Computed values

Q: What does ωB97M-V//r2SCAN+rVV10 give for HfI4 adsorbed on β-Si3N4(0001) with 6.0 OH and 6.0 NH per nm² (1.50 nm² cell) (remark: not checked against measurements; includes a surface proton's move; the slab has a lower form)?
A: The molecular adsorption energy (negative if bound) is -1.88 eV.

Task: estimate the r2SCAN ΔSCF on r2SCAN+rVV10 geometries result for a C atom (in C5H7O2; bonded to O and 2 C; one of 2 alike) of reacted acetylacetone (enol) (split into C5H7O2 (on Zn) and H (on O)) on hydroxylated wz-ZnO(0001) (5.6 μ-OH nm⁻²) (surface coverage 0.92 nm⁻²) (remark: not checked against measurements; the slab has an unscreened polarization field; other products may be lower; less sure, as electrons probably drifted into a level that the hole pulls down).
Answer: C 1s core-level shift relative to C bonded to O and 2 C in gas-phase Hacac (heavy-atom neighbors at 1.25, 1.43 and 1.50 Å) -2.44 eV and final-state (screening) part of the C 1s shift (relative to C bonded to O and 2 C in gaseous Hacac, 1.25, 1.43 and 1.50 Å from its heavy neighbours) -1.69 eV

Task: estimate the HSE06 on r2SCAN geometries result for a Ga atom (bonded to 5 O; 3.18 Å from the defect) at an O vacancy holding one H (charge +1; as H on metal; the missing O was bonded to 2 In and 1 Ga; nearest metals In at 2.0 Å, In at 2.4 Å, Ga at 2.4 Å, Ga at 3.2 Å and Zn at 3.5 Å) in amorphous InGaZnO_x (In/Ga/Zn molar ratio 3/1/2) (remark: such values missed their lab check; a learned potential made the glass).
Answer: quadrupole interaction constant C_Q of the ⁷¹Ga nucleus -19.4 MHz

Task: estimate the scalar-relativistic r2SCAN result for a free pair of neutral lithium and zirconium atoms (lowest state found, E(AB) − E(A) − E(B)) (remark: not checked against measurements).
Answer: pair potential V(r) at r = 0.1 Å 8293.1 eV, pair potential V(r) at r = 0.125 Å 5736.3 eV, pair potential V(r) at r = 0.15 Å 4150.1 eV, pair potential V(r) at r = 0.2 Å 2406.6 eV, pair potential V(r) at r = 0.25 Å 1553.8 eV and pair potential V(r) at r = 0.3 Å 1076.0 eV

Q: What does optB88-vdW//rev-vdW-DF2 give for Mo(111) slab with a CN adsorbate layer (supercell area of 1.2 nm²) (remark: the surface itself rearranges; at best metastable in rev-vdW-DF2; a forced packing, past saturation; lies above a mixture of thinner and denser layers in rev-vdW-DF2)?
A: The ΔE$_{f}$ per adsorbate at θ = 16.6 nm⁻² (ref. CH$_{4}$(g), NH$_{3}$(g), H$_{2}$(g)) is 2.11 eV.

Task: estimate the ωB97M-V//ωB97X-D3(BJ) result for the gas-phase dissociative electron attachment e⁻ + MeNH2 → CH2NH2⁻ + H (parent molecule: methylamine) (remark: not checked against measurements).
Answer: thermochemical threshold at 0 K 4.44 eV

Q: What does ωB97M-V/SMD//B3LYP-D4 with no outer waters give for aqueous [B(C2H3O2)(OH)2] (trigonal planar, singlet, ligand bound by 1 carboxyl O; ligand, in any protonation state: acetate)?
A: The IAO charge on B is 1.01 e, the intrinsic atomic orbital charge on the acetate ligand is -0.37 e, the average OH ligand charge (IAO) is -0.32 e and the most positive IAO partial charge among the hydrogen atoms is 0.427 e.

Q: What does HSE06 (relaxed in HSE06) give for interstitial chlorine in amorphous indium gallium zinc oxide (In:Ga:Zn = 3:2:1) (Fermi level at the conduction band edge, relative to ½Cl$_{2}$) (remark: a learned potential made the glass; not checked against measurements)?
A: The standard deviation of the formation energy over sites, charge state -1 is 0.45 eV.

Task: estimate the r2SCAN result for a single Li impurity atom in a borosilicate glass of composition four B to 15 Si (q = 0, mean over supercells) (remark: the glass is a bond-switching model; charge or spin leaves the guest in some cells).
Answer: q$_{Bader}$(Li) at the starting point of migration 0.92 e, net spin moment at the initial site of the migration path 1 μB, first-neighbor distance of Li at the starting point of the migration path 1.90 Å and elastic strain energy of the glass network at the start of migration 4.03 eV

Q: What does r2SCAN+rVV10 give for a Ru monomer on Au(111)?
A: The adatom–Au bond length (shortest) at the most stable site is 2.60 Å, the elevation above the unadsorbed surface's outermost atom at the energetically lowest site is 1.83 Å, the net Bader charge at the lowest-energy adsorption site is 0.45 e, the unsigned Hirshfeld spin moment of the adatom in its ground-state adsorption site is 2.82 μB and the energy in the hcp hollow less that in the fcc hollow is 0.063 eV.

Task: estimate the LDA result for Ga-doped polar orthorhombic Hf$_{0.5}$Zr$_{0.5}$O$_{2}$ (Pca2₁) with Ga on 6.25% of cation sites and charge-compensating vacancies on 1.56% of O sites (-1% biaxially strained (001) film, disorder represented by a single Hf$_{15}$Zr$_{15}$Ga$_{2}$O$_{63}$ SQS, concerted polarization flip, polar and spacer layers exchanging roles) (remark: not checked against measurements).
Answer: polarization reversal barrier 44.2 meV per formula unit, energy difference between the reversed and initial states at fixed dopant positions 27.7 meV per formula unit and ferroelectric polarization P$_{s}$ along c, half of the total reversal 2P_s 50.7 μC cm⁻²

Q: What does PBEsol + Boltzmann transport with a constant relaxation time give for 3R-Nb$_{2}$CS$_{2}$ (DFT-r2SCAN optimised crystal structure) (remark: the same calculation in r2SCAN missed its lab check on Hall coefficients for a constant mean free path; without dispersion, so weakly bound layers or chains may lie too far apart; the mean Hall coefficient's sign depends on the scattering that is assumed; so anisotropic that a polycrystal's value can lie far from the mean)?
A: The low-field ordinary Hall constant at 295 K for a field applied along the a direction (positive if hole-like) is 0.810 ×10⁻¹⁰ m³/C, the ordinary weak-field Hall coefficient at 295 K with the field along the c axis (negative for electron-like carriers) is -3.03 ×10⁻¹⁰ m³/C and the direction-averaged ordinary low-field Hall coefficient R$_{H}$ at 295 K (negative for electrons) is -0.469 ×10⁻¹⁰ m³/C.

Q: What does optB88-vdW//r2SCAN+rVV10 give for the reaction O-H* + Hf(NMe2)4 → O-Hf(NMe2)3* + HNMe2 (Hf(NMe2)4 = tetrakis(dimethylamido)hafnium) at a full inhibitor layer of trimethoxy(propyl)silane (bound by Si(nPr)(OMe)3 + H* → SiC5H13O2* + CH4O; 2.0 per nm²), less one molecule per cell, on OH-terminated amorphous TiO$_{2}$ (4.1 OH nm⁻²) (surface cell area 1.46 nm²) (remark: not checked against measurements; one patch of a glass that a learned potential made)?
A: The ΔE, separated reactants → adsorbed products is -2.46 eV and the net reaction energy with reactants and products at infinite separation is -1.89 eV.

Task: estimate the r2SCAN+rVV10 result for tetragonal P42/nmc ZrO$_{2}$ with Sr substituting 3.12% of the cation sites and charge-compensating vacancies on 1.56% of the O sites (fully relaxed, single Zr$_{31}$SrO$_{63}$ SQS).
Answer: average effective coordination number of Sr 6.9, mean bond length around Sr 2.439 Å, average effective coordination number of Zr 6.6, mean bond length around Zr 2.152 Å, average effective coordination number of O 3.3 and mean bond length around O 2.155 Å

Task: estimate the HSE06 result for a Ru$_\text{i}$ center in 2H-tungsten disulfide.
Answer: nearest-neighbour Ru–S distance, charge state +2 2.39 Å, nearest-neighbour Ru–S distance, charge state +1 2.25 Å, nearest-neighbour Ru–S distance, charge state 0 2.21 Å, nearest-neighbour Ru–S distance, charge state -1 2.18 Å and nearest-neighbour Ru–S distance, charge state -2 2.17 Å

Q: What does r2SCAN+rVV10 give for an unsupported 5-cation-layer (111) slab cleaved from ferroelectric o-Hf$_{0.5}$Zr$_{0.5}$O$_{2}$ (Pca21) (c-axis polarization, alternating hafnium and zirconium planes, H$_{2}$O uptake of 3 per 45 Å² per side) (remark: not checked against measurements)?
A: The average M–OH distance for OH bridging 2 metal centers on the P+ side is 2.16 Å, the ⟨q$_{Bader}$⟩ for OH coordinated by 2 cations on the positive polar face is -0.70 e, the average M–OH distance for OH bridging 3 metal centers on the P+ side is 2.33 Å, the ⟨q$_{Bader}$⟩ for OH coordinated by 3 cations on the positive polar face is -0.71 e, the mean bond distance of H$_{2}$O with 1 neighboring cation at the surface with positive polarization charge is 2.35 Å and the mean Bader charge on H$_{2}$O bonded to 1 cation at the positive polar face is -0.01 e.

Q: What does unimolecular rate theory on r2SCAN-D4//PBE0-D3(BJ) give for gaseous TiI3 (N$_{2}$ bath gas at 100 Pa, reactant at 10 Pa) (remark: the same calculation in ωB97M-V missed its lab check on main-group rates)?
A: The common logarithm of the upper bound to the total one-step unimolecular thermal decomposition rate in s⁻¹ at 100 °C is -27.4, the common logarithm of the upper bound to the total one-step unimolecular thermal decomposition rate in s⁻¹ at 200 °C is -19.0, the common logarithm of the upper bound to the total one-step unimolecular thermal decomposition rate in s⁻¹ at 300 °C is -13.7 and the common logarithm of the upper bound to the total one-step unimolecular thermal decomposition rate in s⁻¹ at 400 °C is -10.0.

Q: What does CCSD(T)//ωB97X-D3(BJ) give for the gas-phase ion-pair formation e⁻ + Li(dmae) → Li⁺ + dmae⁻ + e⁻ (dmae: 2-dimethylaminoethoxo) (remark: not checked against measurements)?
A: The thermochemical threshold at 0 K is 7.93 eV.

Q: What does r2SCAN+rVV10 give for one H2 molecule in amorphous SiBCN with 8 at.% H (Si$_{28}$B$_{24}$N$_{54}$C$_{8}$H$_{10}$ model) (at one cell's bottleneck, in a ring of 3 Si, 4 B, 1 C and 6 N atoms, centred 1.54 Å from the nearest atom of the undisturbed glass, closest contact H to H 1.79 Å, at the transition state) (remark: the glass is a bond-switching model; for the intact gas, which may also react with the glass)?
A: The harmonic wavenumber ν̃ of the highest-frequency guest mode in a rigid glass matrix is 4390 cm⁻¹, the harmonic wavenumber ν̃ of the 2nd highest guest mode in a rigid glass matrix is 870 cm⁻¹, the 3rd highest harmonic frequency of the guest (host atoms fixed) is 610 cm⁻¹, the 4th highest harmonic vibrational wavenumber of the guest in the rigid glass is 480 cm⁻¹ and the 5th highest harmonic vibrational wavenumber of the guest in the rigid glass is 380 cm⁻¹.

Task: estimate the HSE06 result for one F atom replacing one O atom in amorphous In-Ga-Zn oxide (In:Ga:Zn atomic ratio 10:1:1) (at an O site originally bonded to In at 2.08 Å, Zn at 2.09 Å, In at 2.11 Å, In at 2.52 Å, Fermi level at the conduction band minimum, against ½F2 and ½O2) (remark: a learned potential made the glass; not checked against measurements; one site in one model; may include the glass's own relaxation).
Answer: E^f (q = +1) -1.62 eV

Q: What does HSE06 give for interstitial O in non-crystalline In-Ga oxide of metal ratio In:Ga = 1:5 (at a site where it relaxes in charge state 0 to a peroxide ion, with O–Ga bonds of 1.93 and 2.01 Å on one O and 1.94 and 2.18 Å on the other) (remark: a learned potential made the glass; not checked against measurements, and a related check on crystals missed; a single hole may be bound too weakly; one site in one model)?
A: The defect correlation energy U_eff is -1.01 eV.

Task: estimate the r2SCAN ΔSCF result for an O atom (bonded to 2 Zr at 1.91 to 2.00 Å with an angle of 160°; 4.3 Å into the amorphous ZrO2 from the electrode's outer plane) in a stack of TiN(001)/a-ZrO$_{2}$/TiN(001) stack with 5.2 extra O atoms per nm² (remark: atoms' shifts narrowly missed their lab check; one small model of the interface; the shift's zero is unsure by a few tenths of an eV).
Answer: O 1s peak shift toward higher binding energy from the average position in a-ZrO$_{2}$ at 3 to 5.5 Å from the metal surface -0.51 eV

Task: estimate the transition-state theory on rev-vdW-DF2//r2SCAN+rVV10 result for bis(2,4-dimethylpentadienyl)ruthenium adsorbed on clean (001) surface of C54-type TiSi$_{2}$ (surface cell area 1.57 nm²) (remark: not checked against measurements; crowded by its periodic images; includes a rearrangement of the surface; the adsorbed molecule has a nearly broken bond; the slab has a lower form).
Answer: Arrhenius desorption activation energy of the intact molecule at 250 °C 3.52 eV, log10[k$_{des}$,mol (s⁻¹)] at 150 °C -23.5, log10[k$_{des}$,mol (s⁻¹)] at 250 °C -15.4, log10[k$_{des}$,mol (s⁻¹)] at 350 °C -10.0 and log10[k$_{des}$,mol (s⁻¹)] at 450 °C -6.1

Q: What does HSE06 (partly with r2SCAN force constants) + T-matrix and Boltzmann transport give for an Y$_\text{Ga}$ center in zinc-blende gallium phosphide in F$\bar{4}$3m, no. 216 (electrically neutral, 1x10^20 defects/cc) (remark: the same calculation in r2SCAN missed its lab check; from a small supercell, whose images affect the defect strongly)?
A: The phonon thermal conductivity at 200 K is 50.5 W/mK, the phonon thermal conductivity at 400 K is 28.1 W/mK and the phonon thermal conductivity at 600 K is 20.1 W/mK.